- Mn2Fe4CdPb intermetallic [R-3m]: MACE-MPA-0 (machine-learned potential) lowest Γ-point phonon frequency excluding acoustic modes (imaginary reported as negative) 56.84 cm^-1
- CuAlTe2 (copper aluminum telluride) [P3m1], +1% biaxial (0001) strain at constant perpendicular cell length: LDA lowest Γ-point phonon frequency excluding acoustic modes (imaginary reported as negative) 31.93 cm^-1
- ordered Hg0.5Zn0.5Te [P-4m2], -2.25% [110] uniaxial strain: PBEsol lowest Γ-point phonon frequency excluding acoustic modes (imaginary reported as negative) 29.88 cm^-1
- Ga2TeSe, sheet: PBE lowest Γ-point phonon frequency excluding acoustic modes (imaginary reported as negative) 48.16 cm^-1
- Ta2NbN3 (tantalum niobium nitride) [P-62m]: PBE lowest Γ-point phonon frequency excluding acoustic modes (imaginary reported as negative) 179.0 cm^-1
- Ti4Co3Ni5Sn4 [P-43m]: SevenNet-0 (machine-learned potential) lowest Γ-point phonon frequency excluding acoustic modes (imaginary reported as negative) -48.32 cm^-1
- CaLiNiP2 (calcium lithium nickel phosphide) [I-4m2]: MACE-MPA-0 (machine-learned potential) lowest Γ-point phonon frequency excluding acoustic modes (imaginary reported as negative) 128.8 cm^-1
- BaZrO2Se [P4/mmm], at 10 GPa: PBEsol lowest Γ-point phonon frequency excluding acoustic modes (imaginary reported as negative) -132.3 cm^-1
- TaMo2 intermetallic [P-3m1]: PBE lowest Γ-point phonon frequency excluding acoustic modes (imaginary reported as negative) 160.6 cm^-1
- ScAu2 intermetallic [I4/mmm]: PET-OMat-S (machine-learned potential) lowest Γ-point phonon frequency excluding acoustic modes (imaginary reported as negative) 87.64 cm^-1
- AuPd2Sn intermetallic [Ama2]: SevenNet-l3i5 (machine-learned potential) lowest Γ-point phonon frequency excluding acoustic modes (imaginary reported as negative) 24.09 cm^-1
- Ge8S3Se5 [C2/m]: PET-OMat-S (machine-learned potential) lowest Γ-point phonon frequency excluding acoustic modes (imaginary reported as negative) -117.1 cm^-1
- KNbS3 (potassium niobium sulfide) [R3m]: SevenNet-0 (machine-learned potential) lowest Γ-point phonon frequency excluding acoustic modes (imaginary reported as negative) 70.39 cm^-1
- ordered Ga0.6In0.2Al0.2N [Cm]: PET-OMat-S (machine-learned potential) lowest Γ-point phonon frequency excluding acoustic modes (imaginary reported as negative) -68.17 cm^-1
- MnB2 (manganese boride) [P6/mmm]: r2SCAN (remark: not the ground state; doubtful) lowest Γ-point phonon frequency excluding acoustic modes (imaginary reported as negative) 331.4 cm^-1
- anatase O2Ti, under biaxial strain of -1% in the (100) plane: GFN1-xTB (tight binding) lowest Γ-point phonon frequency excluding acoustic modes (imaginary reported as negative) -25.27 cm^-1
- ZrTiWC (zirconium titanium tungsten carbide) [P-6m2]: PET-OMat-S (machine-learned potential) lowest Γ-point phonon frequency excluding acoustic modes (imaginary reported as negative) -36.18 cm^-1
- wurtzite InP [P6_3mc]: SevenNet-l3i5 (machine-learned potential) lowest Γ-point phonon frequency excluding acoustic modes (imaginary reported as negative) 69.68 cm^-1
- BiClTe, two-dimensional crystal, uniaxially strained by -1.6% along a shortest lattice vector: SevenNet-0 (machine-learned potential) lowest Γ-point phonon frequency excluding acoustic modes (imaginary reported as negative) 58.19 cm^-1
- CrN [P-6m2]: PBE lowest Γ-point phonon frequency excluding acoustic modes (imaginary reported as negative) 558.9 cm^-1
- ordered In0.5Al0.5Sb [R3m], under biaxial strain of +0.75% in the (0001) plane: MACE-MPA-0 (machine-learned potential) lowest Γ-point phonon frequency excluding acoustic modes (imaginary reported as negative) 40.70 cm^-1
- Y2Sc3N5 (yttrium scandium nitride) [R-3m]: PET-OMAD-S (machine-learned potential) lowest Γ-point phonon frequency excluding acoustic modes (imaginary reported as negative) 102.4 cm^-1
- YSc2N3 (yttrium scandium nitride) [Immm], -0.5% [100] uniaxial strain: SevenNet-l3i5 (machine-learned potential) lowest Γ-point phonon frequency excluding acoustic modes (imaginary reported as negative) 181.8 cm^-1
- ordered Sc0.5In0.25Al0.25N [Cmmm]: SevenNet-l3i5 (machine-learned potential) lowest Γ-point phonon frequency excluding acoustic modes (imaginary reported as negative) 128.4 cm^-1
- matlockite-type BrCaH, under biaxial strain of +2% in the (001) plane: PBE+D3 lowest Γ-point phonon frequency excluding acoustic modes (imaginary reported as negative) 79.75 cm^-1
- Bi [P4/nmm], under an applied pressure of 4.5 GPa: PET-OMat-S (machine-learned potential) lowest Γ-point phonon frequency excluding acoustic modes (imaginary reported as negative) 56.48 cm^-1
- GeSb2Se2Te2, two-dimensional crystal, uniaxial Δa/a0 = +1.5% at fixed transverse dimensions, with a the shortest lattice vector: rVV10 lowest Γ-point phonon frequency excluding acoustic modes (imaginary reported as negative) 27.53 cm^-1
- B4 MgS: PBE lowest Γ-point phonon frequency excluding acoustic modes (imaginary reported as negative) 89.11 cm^-1, average ε∞ 4.015, long-wavelength refractive index n∞ averaged over polarisation directions 2.004, Δn (ne − no) 0.025 [experiment: MgS (B1, Fm-3m): refractive index 2.271 (at 589 nm); MgS (rock-salt, Fm-3m): electronic permittivity 5.11]
- Ta4RuAl11 intermetallic [C222]: MACE-MPA-0 (machine-learned potential) lowest Γ-point phonon frequency excluding acoustic modes (imaginary reported as negative) 58.11 cm^-1
- ScGaAl2N4 [Pm], +1.5% uniaxial strain along [010]: PBEsol lowest Γ-point phonon frequency excluding acoustic modes (imaginary reported as negative) 151.5 cm^-1, average ε∞ 5.571, long-wavelength refractive index n∞ averaged over polarisation directions 2.360
- Hg3Mg3S4Se2 [Cm]: SevenNet-l3i5 (machine-learned potential) lowest Γ-point phonon frequency excluding acoustic modes (imaginary reported as negative) 23.05 cm^-1
- BaCOTi [P3m1]: PBEsol lowest Γ-point phonon frequency excluding acoustic modes (imaginary reported as negative) 108.0 cm^-1